Simulation summary

HSE06 run on LiC2O2 [C2/m], +2% biaxial strain in the (010) plane finished: computed direct band gap = 4.132 eV, strain energy = 2.686 meV/atom, average in-plane normal stress (+ tensile, − compressive) = 1.850 GPa
PBEsol run on Ta₄Al₃GaB₄ [Cm, monoclinic] (remark: doubtful: it relaxed to a cell whose proportions differ from the given one's by over 8%) finished: bulk modulus K = 202 GPa